Simulation summary

At the r2SCAN level, interstitial H near the interface of Al2O3 on As-terminated In0.5Ga0.5As(001) (9.2 Å into the In0.5Ga0.5As from interface 1, the upper As-terminated (001) face of In0.5Ga0.5As against Al2O3, bonded to 1 As + 1 In at charge +1, bonded to 1 Ga at charge -1) (remark: one site in one model; one charge is only metastable; its depth differs with its charge; the same calculation in HSE06 missed its lab check) shows an ε(+1/-1) − E_VBM, In0.5Ga0.5As of 0.54 eV and an ε(0/-1) − E_VBM, In0.5Ga0.5As of 0.25 eV.